Q: What does r²SCAN give for a Zn atom (bonded to 4 O; 3.59 Å from the defect) at an O vacancy (charge 0; the missing O was bonded to 2 In and 2 Zn; nearest metals In at 1.7 Å, Zn at 1.9 Å, Zn at 2.1 Å, In at 2.9 Å and Zn at 3.2 Å) in a-InZnO (In:Zn = 1:5) (remark: such values missed their lab check; a learned potential made the glass; it may ionize in a larger cell; the sign means little, as η is near 1)?
A: The zinc-67 quadrupolar coupling C_Q is -8.4 MHz and the quadrupole asymmetry parameter η is 0.93.